First-principles data

[GGA-PBEsol] Ag-Sn compound Ag2Sn5 (space group C2/m): mean distance between the tin site and the 12 closest atoms = 3.265 Å